DFT results

formula & system & functional & share of the mode's kinetic energy (on the defect's H) & share of the mode's kinetic energy (on an O 0.99 Å from the defect's H) & angle of the motion from the c axis (for the defect's H) [degrees] \\
\hline
α-Al$_{2}$O$_{3}$ & Al monovacancy paired with H in an interstitial position, charge -2, C1 symmetry, local vibrational mode: the highest of 3, mainly a stretch of O-H & DFT (r2SCAN) & 0.94 & 0.06 & 84 \\